Formula, Case, Functional, Remark, Result
elementary step Ta(NH2)Cl5* → Ta(NH)Cl5* + H* on the N-terminated (10-11) surface of ε-phase TaN, -, r2SCAN+rVV10//rev-vdW-DF2, this method puts whole depositions too far uphill, reaction energy (each species adsorbed separately) -2.05 eV
CH3CHNC(CH3)NC(CH2)CH3 adsorbed on Ni-terminated δ-Ni2Si(100) (axes b < a < c), -, rev-vdW-DF2, -, zero-point energy change on adsorption 0.07 eV; net Bader charge on the adsorbate -0.92 e; work function change on adsorption (one adsorbate per 1.05 nm²) -1.05 eV; highest harmonic wavenumber of the adsorbate 3134 cm-1
amorphous In-Ga-Zn-O (In:Ga:Zn = 3:1:2), "Zn atom (bonded to 4 O and 1 H; to 5 O without the defect; 1.95 Å from the defect) at an O vacancy holding one H (charge +1; as H on metal; the missing O was bonded to 1 In and 3 Zn; nearest metals Zn at 2.0 Å, In at 2.1 Å, Zn at 2.4 Å, Zn at 2.5 Å and Zn at 3.4 Å)", LAK on r2SCAN geometries, "such values missed their lab check; a learned potential made the glass; the sign means little, as η is near 1", quadrupole coupling C_Q of ⁶⁷Zn 10.7 MHz
trivalent silicon defect (neighbors: 2 Ge + 1 O) near the interface of Si-lattice-matched strained Si0.75Ge0.25(001) with a HfO2-on-SiO2 dielectric, "0.4 Å into the Si0.75Ge0.25 from interface 4, the lower (001) face of Si0.75Ge0.25 against SiO2, total charge 0, reaction: Si-H + HF → Si-F + H2", hybrid DFT (HSE06), one path at one site in one model; the molecule starts bonded to another atom; an end point may not be fully relaxed; the products have a lower arrangement; not checked against measurements, reaction energy (final less initial state) -0.69 eV